At the DFT-r2SCAN level, Sc4AsSe3 (P-3m1) shows a modulus of elasticity in shear of 57 GPa and a Young's modulus of elasticity of 140 GPa. According to DFT-r2SCAN, BiPbPd$_{5}$ (I4/mmm) has a modulus of elasticity in shear of 27 GPa and a Young's modulus of elasticity of 76 GPa. According to DFT-r2SCAN, AcZr2N3 (P63mc) has a modulus of elasticity in shear of 118 GPa and a Young's modulus of elasticity of 295 GPa. According to DFT-r2SCAN, Ta$_{3}$Ti$_{10}$Sc$_{3}$Zn$_{8}$O$_{40}$ (Pm) has a modulus of elasticity in shear of 64 GPa and a Young's modulus of elasticity of 172 GPa. According to r2SCAN+rVV10, AlCsTe$_{2}$ (C2/c) has a modulus of elasticity in shear of 9 GPa and a Young's modulus of elasticity of 24 GPa. According to DFT-r2SCAN, Nb$_{4}$Mg$_{5}$O$_{15}$ (P$\bar{3}$) has a modulus of elasticity in shear of 102 GPa and a Young's modulus of elasticity of 258 GPa. According to DFT-r2SCAN, Sc5Hf3N8 (R-3m) has a modulus of elasticity in shear of 182 GPa and a Young's modulus of elasticity of 435 GPa. According to r2SCAN+rVV10, Be$_{3}$ZnTe$_{4}$ (P3m1) has a modulus of elasticity in shear of 36 GPa and a Young's modulus of elasticity of 89 GPa. According to DFT-r2SCAN, Hf$_{4}$Au$_{3}$Na$_{2}$K$_{3}$O$_{12}$ (C2/m) has a modulus of elasticity in shear of 42 GPa and a Young's modulus of elasticity of 109 GPa. According to r2SCAN+U, VNiCuO$_{4}$ (Imma) has a modulus of elasticity in shear of 48 GPa and a Young's modulus of elasticity of 131 GPa. At the r2SCAN+rVV10 level, SnSi7 (P63mc) shows a modulus of elasticity in shear of 59 GPa and a Young's modulus of elasticity of 146 GPa. According to DFT-r2SCAN, RaCaSiO4 (Pnma) has a modulus of elasticity in shear of 45 GPa and a Young's modulus of elasticity of 115 GPa. According to DFT-r2SCAN, Pd$_{6}$AgYO$_{8}$ (Pm$\bar{3}$) has a modulus of elasticity in shear of 49 GPa and a Young's modulus of elasticity of 135 GPa. According to DFT-r2SCAN, InPd$_{5}$Zr$_{3}$ (P4/nmm) has a modulus of elasticity in shear of 44 GPa and a Young's modulus of elasticity of 119 GPa. At the DFT-r2SCAN level, RuPb$_{2}$O$_{6}$ (P4$_{2}$/mnm) shows a modulus of elasticity in shear of 63 GPa and a Young's modulus of elasticity of 167 GPa. At the r2SCAN+rVV10 level, scheelite-type WBaO$_{4}$ shows a modulus of elasticity in shear of 27 GPa and a Young's modulus of elasticity of 71 GPa.